Q: What does rev-vdW-DF2 give for the band of the O-H stretch of hydrogen-bonded OH bonded to Si (the 2nd highest in wavenumber of 3 such; one mode per cell) at the reacting site after the step O-H* + SiMe3(OMe) → O-SiMe2(OMe)* + CH4 on OH-terminated amorphous SiO₂ (4.1 OH nm⁻²) (1.5 nm² supercell) (remark: such values missed their lab check in r2SCAN+rVV10; one small patch, and a learned potential made the glass; the product may have lower forms)?
A: The harmonic frequency ω is 3216 cm-1.